| crystal | system | functional | work function φ [eV] | measured |
|---|---|---|---|---|
| dhcp aluminium | (101̄0) surface plane, 9.9-Å-thick slab | r2SCAN | 4.13 | Al (Fm-3m): work function = 4.28 eV (clean metal electrode) |